V2RuC in P6_3/mmc, hexagonal / r²SCAN / calculated density 7.90 g cm⁻³ / E_hull (compound itself excluded from the hull) 47 meV per atom / cohesive energy Ec 6.27 eV atom⁻¹ / density of states at the Fermi level 0.73 per eV per atom
Sc5Sb4Se in Immm, orthorhombic / r²SCAN+rVV10 / calculated density 5.43 g cm⁻³ / E_hull (compound itself excluded from the hull) 9 meV per atom / cohesive energy Ec 4.77 eV atom⁻¹ / density of states at the Fermi level 0.26 per eV per atom
LaZnSbO in P4/nmm / r²SCAN / calculated density 6.62 g cm⁻³ / E_hull (compound itself excluded from the hull) -70 meV per atom / cohesive energy Ec 4.64 eV atom⁻¹
Sr3Ge2O7 in I4/mmm, tetragonal / r²SCAN+rVV10 / calculated density 5.97 g cm⁻³ / E_hull (compound itself excluded from the hull) 41 meV per atom / cohesive energy Ec 5.46 eV atom⁻¹
SrHf(BO3)2 in R-3, rhombohedral / r²SCAN / calculated density 5.25 g cm⁻³ / E_hull (compound itself excluded from the hull) -14 meV per atom / cohesive energy Ec 6.96 eV atom⁻¹
CaIr3B2 in P6/mmm, hexagonal / r²SCAN / calculated density 13.32 g cm⁻³ / E_hull (compound itself excluded from the hull) 10 meV per atom / cohesive energy Ec 6.62 eV atom⁻¹ / density of states at the Fermi level 0.16 per eV per atom
ZrNbN2 in P4/mmm, tetragonal / r²SCAN / calculated density 7.74 g cm⁻³ / E_hull (compound itself excluded from the hull) 134 meV per atom / cohesive energy Ec 6.92 eV atom⁻¹ / density of states at the Fermi level 0.44 per eV per atom
Dy4AlS2 in Cmcm, orthorhombic / r²SCAN / calculated density 7.27 g cm⁻³ / E_hull (compound itself excluded from the hull) 10 meV per atom / density of states at the Fermi level 0.61 per eV per atom